| compound | space group | theory | result |
|---|---|---|---|
| CdK₄P₂ | R3̄m, no. 166 | an independent-particle absorption spectrum (r²SCAN, shifted to HSE06's gap) | calculated offset of the absorption edge above Eg 0.67 eV |
| kermesite (OS₂Sb₂) | P1̄, no. 2 | perturbation theory (r²SCAN) | electronic contribution to the dielectric constant as entered in AMSET 7.8 |
| CuNbO3 | R-3 | r2SCAN | enthalpy of formation -2.07 eV/atom |
| In₂STe₂ | Imm2, no. 44 | HSE06 | calculated band-gap energy 1.82 eV |
| C₄Hf₃Ti | R3̄m, no. 166 | r2SCAN | density 10.99 g/cm³; energy relative to competing phases 34 meV per atom; cohesive energy 7.80 eV/atom; total DOS at the Fermi energy 0.12 per eV per atom |
| CrB-type GaLa | - | r²SCAN, from the optical spectrum | free-carrier plasma frequency ωp 2.37 eV |
| HgMg₄S₅ | R3m, no. 160 | HSE06 with spin-orbit coupling | electron density-of-states effective mass on the n side 0.33 m_0; calculated minimum direct gap minus fundamental gap 0.01 eV |
| Ag₆Mg₃Zn | P4mm, no. 99 | r2SCAN | density 7.53 g/cm³; energy relative to competing phases 22 meV per atom; cohesive energy 2.51 eV/atom; total DOS at the Fermi energy 0.27 per eV per atom |
| Zn4Se3S | I-42m | r²SCAN+rVV10 | density 5.09 g/cm³; energy relative to competing phases 5 meV per atom; cohesive energy 3.10 eV/atom |
| Hf₅N₈Sc₃ | R3̄m, no. 166 | r²SCAN, from the optical spectrum | free-carrier plasma frequency ωp 6.93 eV |
| Ag₆Al₆Ca | Immm, no. 71 | r2SCAN | calculated band-gap energy 0.00 eV |
| CaAu2In | P63/mmc | r2SCAN | net magnetic moment μ 0.00 μB per atom |